Simulation summary

Task: estimate the r2SCAN result for LuRu3B2 (space group P6/mmm).
Answer: calculated density 10.77 g/cc, E_hull (compound itself excluded from the hull) 35 meV/atom, cohesive energy per atom 6.44 eV/atom and total density of states (TDOS) at E_F 0.59 per eV per atom

Task: estimate the r2SCAN result for WRb₂S₄ (space group Pnma).
Answer: formation enthalpy -1.18 eV/atom

Q: What does r2SCAN give for La2CF (space group R-3m)?
A: The E_hull (compound itself excluded from the hull) is 22 meV/atom.

Q: What does r²SCAN+rVV10 give for K₂NaB₃F₁₂ (space group P2₁3)?
A: The volume is 15.3 A^3/atom.

Task: estimate the r²SCAN+rVV10 result for IrZr₃ (space group I-42m).
Answer: calculated density 9.40 g/cc, E_hull (compound itself excluded from the hull) -3 meV/atom, cohesive energy per atom 6.94 eV/atom and total density of states (TDOS) at E_F 1.00 per eV per atom

Q: What does r²SCAN+rVV10 give for SnBiSe (space group P-3m1)?
A: The formation enthalpy is -0.25 eV/atom.

Task: estimate the HSE06 result for ScTeBr (space group P21/m).
Answer: calculated minimum direct band gap 1.62 eV

Q: What does r²SCAN+rVV10 give for Ba₂KNH₂ (space group P-3m1)?
A: The formation enthalpy is -0.58 eV/atom.

Q: What does r²SCAN, for one domain at 0 K give for chalcopyrite-type NaPN₂?
A: The magnitude of d_33 along [001] is 0.0 pC/N.

Q: What does r²SCAN+D4 give for BC₂N (space group P222₁)?
A: The conduction-band density of states effective mass is 0.43 m0, the smallest splitting between the lowest and next conduction bands near the conduction band minimum is 0.78 eV, the lightest principal electron mass is 0.30 m0, the effective electron mass m_n* in the direction of largest mass is 0.56 m0, the energy separation to the next conduction band at the CBM is 0.87 eV and the m*_DOS,h is 0.47 m0.

Task: estimate the PBEsol result for Ho₂CBi (space group P6₃/mmc).
Answer: logarithmically averaged phonon energy ħω_log 5.5 meV, defect-free London length λ_L 59 nm, ξ_clean 1184 nm, superconducting gap anisotropy on the Fermi surface 206 % and λ⟨ω²⟩ 89 meV²

Q: What does rev-vdW-DF2 give for PdBrCl (space group P3m1)?
A: The formation enthalpy is -0.45 eV/atom.

Task: estimate the r2SCAN result for MoW₂Cs₆O₁₂ (space group C2/c).
Answer: magnetization M 0.00 μB per atom

Q: What does r2SCAN give for ThIrGa (space group P-62m)?
A: The minimum over directions of the r2SCAN phonon-limited resistivity ρ at 300 K is 40.70 μΩ·cm, the ratio of the largest to the smallest principal resistivity calculated with r2SCAN is 1.51, the ρ_ph(77 K) from Ziman's formula with r2SCAN is 10.61 μΩ·cm, the r2SCAN relative temperature coefficient of the electron-phonon resistivity, d(ln ρ)/dT, at 300 K is 0.35 % per K, the electron momentum relaxation time at 300 K (Drude model) is 8.8 fs and the plasma energy ħω_p (r2SCAN) is 3.25 eV.

Task: estimate the r²SCAN+rVV10 result for Ra2BiAcO6 (space group Fm-3m).
Answer: formation enthalpy -2.56 eV/atom

Q: What does r²SCAN, from the optical spectrum give for PtRuZr₄ (space group I422) (wavelength: 633, thickness: 10)?
A: The ω_p,intra is 3.44 eV.

Task: estimate the r²SCAN+rVV10 result for BiRb₂Cl₃F₂ (space group P2₁/m) (remark: without LO-TO splitting).
Answer: highest optical phonon frequency at Γ 401 cm^-1

Task: estimate the r2SCAN result for IrThB₄ (space group I4/mmm).
Answer: magnetization M 0.00 μB per atom

Q: What does r²SCAN+D4 give for GeCl₂ (space group P-3m1)?
A: The volume is 25.9 A^3/atom.

Task: estimate the r²SCAN+rVV10 result for Bi₇BaTe₂ (space group R-3m).
Answer: α_sol (flat surface) 15 %, Q_LSP (−ε′/ε″) at 532 nm 7.36, spectral reflectance at 532 nm 95 %, T_vis (daylight, 10 nm thick film) 24 % and reflectance difference between polarizations at 532 nm 2 points

Q: What does DD-r²SCANH with spin-orbit coupling give for NaAlSeS (space group C2/c)?
A: The calculated band gap is 4.72 eV.

Q: What does rev-vdW-DF2 give for Ti₂LaNaO₆ (space group R3)?
A: The calculated minimum direct band gap is 2.40 eV.

Q: What does a fit to the RPA's screening (on r²SCAN's bands) give for AuKS (space group Cmcm)?
A: The inverse range of the dielectric screening is 1.19 Å⁻¹.

Q: What does r2SCAN give for Ti₃ZrAs₂ (space group P4/mmm)?
A: The room-temperature resistivity is 24.8 μΩ·cm.